Calculated properties

transition-state theory on rev-vdW-DF2//r2SCAN+rVV10 (no better than guessing on published processes) run on clean Ru(0001) vs. a-Si3N4, σ(NH2) = 4.3 nm⁻², σ(NH) = 4.3 nm⁻², initial uptake of tetrakis(dimethylamido)titanium after the inhibitor bis(dimethylamino)dimethylsilane (100 Pa; a layer with a one-molecule gap in each cell wherever it stays), precursor gas at 10 Pa (remark: this method missed its lab check on sticking probabilities; first steps on ideal surfaces, not a film's selectivity; one patch of a glass that a learned potential made; the slab has a lower form; this approach missed its lab check on selectivity; uptake on Ru(0001) may be too high) finished: orders of magnitude by which uptake on Ru(0001) is faster than on Si3N4 at 150 °C = -0.1, orders of magnitude by which uptake on Ru(0001) is faster than on Si3N4 at 250 °C = -0.6, orders of magnitude by which uptake on Ru(0001) is faster than on Si3N4 at 350 °C = -0.9